Simulation summary

- TiB2 (titanium diboride) (space group No. 191), vanadium on the Ti site: PBEsol on r2SCAN geometries (remark: not checked against measurements; may not be converged with the cell's size) V impurity formation energy, referenced to bulk V and bulk Ti 1.02 eV
- Ru2Al3 (space group No. 139), Ni on the Al site, the lowest of the inequivalent sites, rich limits set by the pure elements or spontaneous vacancies, ignoring other compounds: optB86b-vdW on r2SCAN geometries (remark: not checked against measurements) defect formation energy of dissolved Ni, Ru-rich chemical potentials, bulk Ni reference 0.43 eV, defect formation energy of dissolved Ni, Al-rich chemical potentials, bulk Ni reference 1.55 eV
- TiAlN2 (space group No. 141), V_N–C complex, C next to 3 Al and 3 Ti, including the vacancy's formation, C taken from CH4 with release of H2, removed N referred to the pure element: RPBE on rescaled r2SCAN geometries (remark: not checked against measurements) energy of solution ΔE_sol (ZPE not included) 3.00 eV, solution energy including r2SCAN zero-point energy 2.48 eV
- RhSi (space group Pnma), Li on Rh's site: optB86b-vdW on r2SCAN geometries (remark: not checked against measurements) Li impurity formation energy, referenced to bulk Li and bulk Rh 1.49 eV
- TaB2 (tantalum diboride) (space group No. 191), Pt on the B site: optB86b-vdW on r2SCAN geometries (remark: not checked against measurements) Pt impurity formation energy, referenced to bulk Pt and bulk B 1.90 eV
- an extra Co atom in densified amorphous SiO2, charge 0, mean over cells' lowest sites: DFT (r2SCAN) (remark: not checked against measurements; the glass is a bond-switching model) E_sol (ref. bulk Co) 3.07 eV, solution energy relative to a free Co atom -1.56 eV
- TaN (tantalum mononitride) (space group No. 189), Fe on the Ta site, the lowest of the inequivalent sites, rich limits set by the pure elements or spontaneous vacancies, ignoring other compounds: DFT (r2SCAN) (remark: not checked against measurements; may not be converged with the cell's size) defect formation energy of dissolved Fe, Ta-rich chemical potentials, bulk Fe reference 2.39 eV, defect formation energy of dissolved Fe, N-rich chemical potentials, bulk Fe reference -0.31 eV
- Ni atom inserted into amorphous Zn2SiO4, charge +2, Fermi level at mid-gap, mean over cells' lowest sites: HSE06 on r2SCAN geometries (remark: not checked against measurements; a learned potential made the glass) solution energy relative to a free Ni atom -4.75 eV
- sp²-bonded amorphous BN with a single Sc interstitial, charge +2, Fermi level at mid-gap, mean over cells' lowest sites: HSE06 on r2SCAN geometries (remark: not checked against measurements; the glass is a bond-switching model; charge or spin leaves the guest in some cells; the guest binds to a flaw of the glass in some cells; the glass settled further in some cells) solution energy relative to a free Sc atom -6.04 eV
- Zr (zirconium) (space group No. 194), Re at a substitutional site: RPBE on r2SCAN geometries (remark: not checked against measurements) solution energy of Re relative to bulk Re 0.89 eV
- Ti5Si3 (pentatitanium trisilicide) (space group No. 193), Ir on the Ti site, the lowest of the inequivalent sites, rich limits set by the pure elements or spontaneous vacancies, ignoring other compounds: PBEsol on r2SCAN geometries (remark: not checked against measurements) defect formation energy of dissolved Ir, Ti-rich chemical potentials, bulk Ir reference -0.02 eV, defect formation energy of dissolved Ir, Si-rich chemical potentials, bulk Ir reference -1.36 eV
- HfC (hafnium monocarbide) (space group No. 225), Au on the Hf site, rich limits set by the pure elements or spontaneous vacancies, ignoring other compounds: DFT (r2SCAN) (remark: not checked against measurements) defect formation energy of dissolved Au, Hf-rich chemical potentials, bulk Au reference 6.57 eV, defect formation energy of dissolved Au, C-rich chemical potentials, bulk Au reference 5.13 eV
- RuSi (ruthenium monosilicide) (space group No. 221), interstitial Au atom: RPBE on r2SCAN geometries (remark: not checked against measurements; it pushes an atom of Si off its site) solution energy of Au relative to bulk Au 7.85 eV
- Co atom inserted into amorphous SnO2, charge +2, Fermi level at mid-gap, mean over cells' lowest sites: r2SCAN+rVV10 on r2SCAN geometries (remark: not checked against measurements; a learned potential made the glass) E_sol (ref. bulk Co) -2.95 eV, solution energy relative to a free Co atom -7.84 eV
- an extra Ru atom in amorphous Y2O3, charge +3, Fermi level at mid-gap, mean over cells' lowest sites: DFT (r2SCAN) (remark: not checked against measurements; a learned potential made the glass; the glass settled further in some cells) E_sol (ref. bulk Ru) 2.95 eV, solution energy relative to a free Ru atom -3.32 eV
- TaSi2 (space group P6222), interstitial In: RPBE on r2SCAN geometries (remark: not checked against measurements; it pushes an atom of Si off its site) solution energy of In relative to bulk In 5.76 eV